Task: estimate the DD-RSH-CAM result for a gold substitutional on lead (AuPb) in rocksalt PbSe (space group Fm-3m).
Answer: nearest-neighbour Au–Se distance, charge state -1 2.47 Å and off-center displacement of Au (charge state -1) 1.36 Å

Q: What does HSE give for a gold interstitial defect (Au_i) in As2Se3 (space group C2/m)?
A: The nearest-neighbour Au–Se distance, charge state +3 is 2.43 Å, the nearest-neighbour Au–Se distance, charge state +1 is 2.42 Å and the nearest-neighbour Au–Se distance, charge state -1 is 2.47 Å.

Task: estimate the DD-RSH-CAM result for a gold interstitial defect (Au_i) in wurtzite CdSe.
Answer: nearest-neighbour Au–Se distance, charge state +1 2.40 Å

Task: estimate the HSE result for a gold substitutional on zinc (AuZn) in ordered Mg0.5Zn0.5Se (space group P-4m2) (ordered alloy).
Answer: nearest-neighbour Au–Se distance, charge state +1 2.51 Å, off-center displacement of Au (charge state +1) 0.17 Å, nearest-neighbour Au–Se distance, charge state -1 2.50 Å and off-center displacement of Au (charge state -1) 0.48 Å